Calculated properties

## orthorhombic YSeI [Pmmn], (001) in-plane biaxial strain of -2%
rVV10 results
calculated direct band gap: 1.893 eV

## rhombohedral In2Al2P3As [R3m], (0001) in-plane biaxial strain of -1.5%
AK13 results
calculated direct band gap: 1.867 eV

## half-Heusler ScPtSb, (110) in-plane biaxial strain of -2%
DFT (PBEsol) results
calculated direct band gap: 0.944 eV

## Pb2SnBr6 [R-3m]
HSE06 hybrid DFT results
calculated direct band gap: 3.088 eV

## HfSn3O8 [Pmmm]
HSE06 hybrid DFT results
calculated direct band gap: 3.433 eV

## rhombohedral Ge2Sc2S2Te3 [R3m]
HSE06 hybrid DFT results
calculated direct band gap: 1.600 eV

## rhombohedral ZnHfO3 [R3c], uniaxial [1-100] strain of -0.75%
HSE06 hybrid DFT results
calculated direct band gap: 5.393 eV

## trigonal CsCdTlCl6 [P312], +1.5% biaxial (0001) strain at constant perpendicular cell length
r²SCAN+rVV10 results
calculated direct band gap: 2.869 eV

## rhombohedral La2O3 [R-3]
WC results
calculated direct band gap: 3.780 eV
experiment: La2O3 (C-form, Ia-3): optical gap = 5.6 eV (film, onset of strong absorption, UV absorption edge)

## rhombohedral Cd2Zn3S2Te3 [R3m]
DD-r²SCANH results
calculated direct band gap: 1.237 eV

## monoclinic Ag2InGaF6 [C2/m], fixed Ag2AuGaF6 cell
DFT-LDA results
calculated direct band gap: 0.881 eV

## CaBe2PAs [I4mm]
LDA (VWN) results
calculated direct band gap: 0.572 eV

## monoclinic BaSrBi2O2Te3 [Cm], fixed BaSrBi2O2Se3 cell
HSE06 hybrid DFT results
calculated direct band gap: 1.619 eV

## zinc-blende BeSe, under +1.5% shear between [001] and [110]
DFT (PBEsol) results
calculated direct band gap: 4.167 eV
experiment: unstrained BeSe (zincblende, F-43m): smallest direct gap = 5.5 eV (direct gap at zone centre)

## monoclinic Sc2SiGeO7 [Cm], (001) in-plane biaxial strain of -2.25%
MN12-SX results
calculated direct band gap: 6.849 eV

## hexagonal KGeSb [P6_3mc]
r²SCAN+SOC results
calculated direct band gap: 0.504 eV

## monoclinic CsRbK2I4 [P2/m], at 1 GPa
B1WC results
calculated direct band gap: 4.974 eV

## trigonal Sn2As2Te5 [P-3m1], (0001) in-plane biaxial strain of +2%
HSE06 hybrid DFT results
calculated direct band gap: 0.288 eV

## rhombohedral CaHgBr2 [R-3m]
evGW0@r²SCAN results
calculated direct band gap: 6.745 eV

## Ag2CuTaTe4 [P-42m]
r²SCAN+D3(BJ)-ATM results
calculated direct band gap: 1.790 eV

## trigonal CaBiAsO6 [P312]
RS-DDH results
calculated direct band gap: 4.164 eV

## 3R-InSe
HSE06+D3(BJ) results
calculated direct band gap: 1.163 eV
experiment: smallest direct gap = 1.35 eV (rhombohedral)

## tetragonal Li2MgPbSe4 [I-4]
DD-r²SCANH results
calculated direct band gap: 2.306 eV

## ZrGeSiN4 [Imma]
HSE06 hybrid DFT results
calculated direct band gap: 1.654 eV